Cu4In2Al2S6TeSe [P1] (at 1 GPa) was studied in DFT-HSE06, where its longest center-to-vertex distance in the S coordination polyhedron equals 2.496 Å and its relative volume change equals -1.063 %. C2N2S3 [Pnma] was studied in HSE06+D3, where its longest center-to-vertex distance in the S coordination polyhedron equals 2.049 Å.